First-principles data

Cd2HgS3 [P3m1] | r2SCAN+D4 | atomic volume 25.4 Å^3/atom
PtAg [R-3m], at 5 GPa | r²SCAN | atomic volume 15.6 Å^3/atom